monoclinic Hf1 Pt4 S10 (C2/m) was studied in r²SCAN+rVV10, where its ⟨d⟩ from the Pt site to its 6 NNs equals 2.396 Å.